Calculated properties

At the SevenNet-l3i5+D3(BJ) (machine-learned potential) level, In1 N4 Y3 (space group R-3m, No. 166) shows an average volume per atom of 14.1 A^3/atom. At the vdW-DF level, a sheet of ReSeTe (remark: doubtful) shows a workfunction of 3.62 eV.